[PBE0-D4//rev-vdW-DF2] sublimation 1/2 Fe2(C4H14NSi2)4(s) → FeC8H28N2Si4(g) (C4H14NSi2 has SMILES C[SiH](C)[N-][SiH](C)C), molecular crystal in the P-1 structure, primitive cell of 1 formula unit (remark: the same calculation in rev-vdW-DF2 missed its lab check on differences between like compounds; the crystal's bond lengths may be wrong, to judge by measurements): sublimation enthalpy at 298 K = 163.8 kJ/mol
[rev-vdW-DF2] solid C9H27B3N6 (SMILES CN(C)B1N(C)B(N(C)C)N(C)B(N(C)C)N1C), crystalline molecular solid, P-1 symmetry, primitive-cell Z = 2 (remark: this method missed its lab check on differences between like compounds; this functional's sublimation energies depend on the pseudopotentials): sublimation enthalpy at 298 K = 115.0 kJ/mol
[r2SCAN-D4//rev-vdW-DF2] sublimation 1/2 Ag2(thd)2(PEt3)2(s) → AgC17H34O2P(g), crystalline molecular solid, P-1 symmetry, primitive-cell Z = 2 (remark: the same calculation in rev-vdW-DF2 missed its lab check on differences between like compounds): sublimation enthalpy at 298 K = 136.2 kJ/mol